Calculated properties

formula; system; theory; remark; result
densified SiO2 glass; one HF molecule, at the transition state in the bottleneck of one simulation cell, within a ring of 10 Si and 10 O, centered 2.1 Å from the nearest atom of the unperturbed glass, shortest contact H···O 1.61 Å; r2SCAN+rVV10; the glass is a bond-switching model; "net charge of the molecule from Bader analysis -0.05 e; length of the intramolecular bond (r_intra) 0.954 Å; Δr_max of the host atoms 0.37 Å; host strain energy 0.38 eV"
dissociation of SiH2N(C(CH3)(NCH(CH3)2))(CH(CH3)2)* into SiHN(C(CH3)(NCH(CH3)2))(CH(CH3)2)* and H* on Ni/Si-terminated NiSi(111); -; harmonic transition-state theory on optB88-vdW//rev-vdW-DF2; "the same calculation in rev-vdW-DF2 missed its lab check on barriers; the surface itself rearranges"; "log10 of the forward rate coefficient in s⁻¹ at 200 °C 9.4; log10 of the forward rate coefficient in s⁻¹ at 300 °C 9.9; log10 of the forward rate coefficient in s⁻¹ at 400 °C 10.3; base-10 logarithm of the per-site reverse rate constant in s⁻¹ at 300 °C and unit coverages 6.4"
glassy InGaZnO4; "In atom (bonded to 6 O; 3.62 Å from the defect) at interstitial H (charge -1; as H on metal; nearest metals Zn at 1.7 Å, Zn at 1.7 Å, In at 2.6 Å, Ga at 3.3 Å and Zn at 3.3 Å)"; DFT (r2SCAN); "not checked against measurements; a learned potential made the glass; usually not the lowest form at this charge; without the cell's charged background, about 0.2 eV higher per unit of positive charge; with the core hole its sign may differ"; "In 1s binding energy shift in the initial-state approximation, relative to the In mean in the pristine film -0.19 eV; initial-state In 1s core-level shift (CLS) from the same atom's binding energy in the pristine structure 0.01 eV"
system of two uncharged Sc atoms in free space; pair potential normalized to the Coulomb repulsion of the bare nuclei, lowest electronic state obtained; scalar-relativistic r2SCAN; not checked against measurements; "Coulomb screening function at an internuclear distance of 1.8 Å 0.000266; Coulomb screening function at an internuclear distance of 2 Å -0.000133; Coulomb screening function at an internuclear distance of 2.2 Å -0.000327"